compound, system, functional, remark, harmonic wavenumber [cm-1]
low-cristobalite SiO2(101) (single-silanol coverage: 4.9 nm⁻²), "band of the torsion of OH bonded to Si (one mode per cell) at the reacting site before the step Hf-O-H* + SiH(NMe2)3 → Hf-O-SiH(NMe2)2* + HNMe2 (earlier: HfCl4 binds at O-H and loses Cl as HCl, then H2O replaces the grafted group's Cl with OH, releasing HCl (three times)), slab model with a cell area of 1.6 nm²", r2SCAN+rVV10, such values missed their lab check in r2SCAN+rVV10, 813